Simulation summary

GFN1-xTB (tight binding) gives Ge3Si (P3m1) (remark: without LO-TO splitting) a highest Γ-point phonon frequency of 323 1/cm.

PET-OMat-S (machine-learned potential) predicts that intermetallic ScAl2 (No. 227) (on the lattice of YAl2) has a bulk modulus K of 58 GPa.

PBE+D3(BJ) gives SrC2N2Se2 (No. 15) (remark: doubtful) a m_e* of 1.71 m0.

LDA gives intermetallic Pt2NiCu9 (No. 123) (remark: doubtful) a density of electronic states g(E) within roughly 0.4 eV on either side of the Fermi level of 0.480 states/eV per atom.